At the LDA level, monoclinic AlB2N3 (space group Cm) (-1% biaxial strain parallel to (001)) shows a ΔE vs. the undeformed cell of 2.985 meV per atom and an average in-plane stress (tensile positive) of -5.794 GPa. At the r²SCAN+D3(BJ) level, tetragonal Fr2CdH4 (space group I4/mmm) (under +5.4% shear between [001] and [110]) shows a ΔE vs. the undeformed cell of 1.314 meV per atom and a stress in shear of 0.391 GPa.